Simulation summary

Formula, Symmetry, Case, Theory, Remark, Ballistic-limit G/W (chemical potential shift Δμ = -0.2 eV) [G₀/nm], Ballistic-limit G/W (chemical potential shift Δμ = -0.1 eV) [G₀/nm], Ballistic-limit G/W (chemical potential shift Δμ = +0.1 eV) [G₀/nm], Ballistic-limit G/W (chemical potential shift Δμ = +0.2 eV) [G₀/nm]
iridium, Fm-3m, "unsupported 0.77-nm-thick nanosheet with (100) faces, made, 4 atomic layers, with 6.7 Cl atoms/nm² adsorbed in an ordered layer on the top face, 300 K, current along [001]", RPBE on rescaled r2SCAN geometries, not checked against measurements, 15.8, 14.9, 13.8, 12.4